Computed values

Q: What does r2SCAN give for the point defect Si_i in hexagonal lanthanum oxide?
A: The distance from the Si atom to its nearest neighbour, O (charge +4) is 1.62 Å, the distance from the Si atom to its nearest neighbour, O (charge +2) is 1.70 Å and the distance from the Si atom to its nearest neighbour, O (charge 0) is 1.76 Å.

Q: What does PBEsol ΔSCF on HSE06 geometries give for an O atom (bonded to 2 Si at 1.61 to 1.68 Å with an angle of 134°; 3.3 Å from the defect's centre; 0.8 Å into the amorphous SiO2 from the interface) at a Si dangling bond (backed by three Si) (charge -1; 0.6 Å into the Si from the interface) in a stack of SiO2/Si(001) stack (structure 3) (remark: atoms' shifts narrowly missed their lab check; one small model of the interface)?
A: The core-level O 1s binding-energy shift (relative to the same atom without the defect) is -0.49 eV, the initial-state part of the O 1s shift (relative to the same atom without the defect) is -0.49 eV and the final-state (screening) part of the O 1s shift (relative to the same atom without the defect) is 0.00 eV.

Q: What does r2SCAN give for an O atom (bonded to 1 Ga and 2 Zn; 1.63 Å from the defect) at interstitial H (charge -1; as a hydroxyl; nearest metals Zn at 2.3 Å, Zn at 2.3 Å, Zn at 2.5 Å, In at 2.6 Å and Ga at 2.7 Å) in amorphous oxide with a metal composition of In:Ga:Zn = 5:1:6 (remark: such values missed their lab check; a learned potential made the glass; it may ionize in a larger cell; metals trap two of the electrons, and in HSE06 such forms are almost never as stable as charge +1; includes a lasting rearrangement of the glass)?
A: The quadrupole coupling C_Q of ¹⁷O is 2.70 MHz and the field-gradient asymmetry η is 0.80.

Task: estimate the ωB97M-V//ωB97X-D3(BJ) result for the protolytic cleavage of a ligand from PtCl2(CO)2 by CH3CH(CH3)OH yielding Pt(CH3CH(CH3)O)Cl(CO)2 and HCl in the gas phase (remark: this method missed its lab check on activation energies).
Answer: transition-state enthalpy at 298 K (relative to the separated reactants, singlet path, step 2 of 2) 65.7 kJ/mol